non-crystalline HfO2 with 6.7 surface OH groups per square nanometer, reaction O-H* + HfCp(OMe)3 → O-Hf(C5H5)(OMe)2* + MeOH (HfCp(OMe)3 = (cyclopentadienyl)trimethoxohafnium) at a full inhibitor layer of butanethiol (bound by BuSH + OH* → C4H9S* + H2O; 3.3 per nm²), less one molecule per cell,, 1.19 nm² surface unit cell, gas-phase pressure of 10 Pa / transition-state theory on r2SCAN+rVV10 (remark: not checked against measurements; one patch of a glass that a learned potential made; with estimated vibrations) / log10(r_net / s⁻¹) per site at 150 °C, competing reactions neglected 3.6 / log10(r_net / s⁻¹) per site at 250 °C, competing reactions neglected 3.0 / log10(r_net / s⁻¹) per site at 350 °C, competing reactions neglected 1.9